β-calcium tetraborate; r2SCAN meta-GGA; calculated non-polar reference's band gap: 5.98 eV